DFT results

r2SCAN gives Y4P3Te (space group P63/mmc) a bulk modulus B0 of 84 GPa.